Calculations on the Sc–W complex (ScHf–WHf) in monoclinic HfO2 (charge 0, spin 1/2, about C1 symmetry, nucleus: Hf with 7 O at 2.04 to 2.23 Å, 3.42 Å from the atom with the most spin) with PBEsol on HSE06 geometries (remark: hardly checked against measurements for such a metal; the isotropic part lacks core polarization) yield a ¹⁷⁷Hf Fermi contact hyperfine interaction of 28.4 MHz and a dipolar ¹⁷⁷Hf hyperfine coupling constant T (A∥ = a_iso + 2T) of 1.03 MHz.
Calculations on an isolated Cu adatom on Nb(100) with r2SCAN+rVV10 yield a distance to the closest Nb atom at the energetically most favorable site of 2.68 Å, a vertical adatom height in the most favourable adsorption site, referenced to the clean surface's outermost atom of 1.46 Å, a Bader partial charge at the energetically preferred site of -0.72 e and an adatom local spin magnetic moment, magnitude, by Hirshfeld analysis at the energetically most favorable site of 0.00 μB.
With PBE0-D3(BJ)//ωB97X-D3(BJ), we obtain for the gas-phase insertion B(CH3)3 + SiHCl → CH3B(CH3)SiHClCH3 a Δ_rH(298 K) of -184.5 kJ/mol.
Calculations on a C atom (in C5H5; bonded to H and 2 C; one of 4 alike) of the adsorbed product of the step RuCp2 → Ru(C5H5)* + C5H5* on pristine Al(111) (coverage 0.91 per nm²) with r2SCAN ΔSCF on r2SCAN+rVV10 geometries (remark: its lab check passed, but had no case like this; the product may have lower forms) yield a C 1s binding energy (referenced to the Fermi level, calibrated to one measured line) of 284.18 eV.
Calculations on SiH(CH3)2* → Si(CH3)2* + H* on Pt(111) with optB88-vdW//rev-vdW-DF2 (remark: the same calculation in rev-vdW-DF2 missed its lab check; no saddle was found on the path; the top lies below the separated reactants or products) yield an E_a along the proposed path (from the adsorbed reactant) of -0.01 eV.
Calculations on a Zn atom (bonded to 4 O; 3.84 Å from the defect) at interstitial H (charge -1; as a hydroxyl; nearest metals Zn at 2.5 Å, Zn at 2.5 Å, Zn at 2.6 Å, Zn at 2.6 Å and Zn at 2.9 Å) in a-Ga-Zn-O (cation ratio Ga:Zn = 1:5) with r2SCAN (remark: such values missed their lab check; a learned potential made the glass; it may ionize in a larger cell; metals trap two of the electrons, and in HSE06 such forms are almost never as stable as charge +1; includes a lasting rearrangement of the glass; the sign means little, as η is near 1) yield a ⁶⁷Zn NMR quadrupolar coupling parameter C_Q of -16.6 MHz and an EFG tensor asymmetry of 0.91.
With transition-state theory on r2SCAN+rVV10, we obtain for a single Mg adatom on bare CoSi2(111), ending in a Si-Co-Si trilayer (remark: this method missed its lab check on barriers) a hopping rate per path in the easiest direction at 25 °C of 0.27 s⁻¹, a hopping rate per path in the easiest direction at 100 °C of 130 s⁻¹, a hopping rate per path in the easiest direction at 250 °C of 160000 s⁻¹ and a hopping rate per path in the easiest direction at 400 °C of 8.3e+06 s⁻¹.
With r2SCAN + one-dimensional multiphonon theory with HSE06 coupling, we obtain for the H–O complex (H_{i}–O_{i}) in 4H-SiC (net spin 1 μB at charge 0 and 0 μB at charge -1, in a metastable form at charge -1) (remark: one charge is never the lowest (negative U); one charge would lose its carrier to a band; such values missed their lab check badly, and real capture can be far faster) a σ_n (direct multiphonon, 300 K, q = 0) of 4.9e-18 cm².